## CaZn2Ge2 in I4/mmm, (112) facet, outermost layer Ge, subsurface CaZn2
r2SCAN results
work function: 4.17 eV

## In2Ti2O7 in C2/m, titanium-on-indium antisite
r2SCAN with HSE06 band edges results
remark: further charges may be stable
number of unpaired electrons in the +1 charge state: 0.00
number of unpaired electrons in the 0 charge state: 1

## HfTiAs2 in P63mc, (10-11) surface, ending in As over Hf and As
r2SCAN results
work function: 4.23 eV

## C7H4AgBrO3 in P2_1/c
r2SCAN+rVV10 results
interlayer spacing in the crystal: 6.22 Å
closest interlayer contact distance: 2.07 Å